clean (110)-oriented NiAl surface, reaction H2 → H* + H*, 0.92 nm² cell by r2SCAN+rVV10 → q_Bader of the reacting Ni atom at the transition state -1.45 e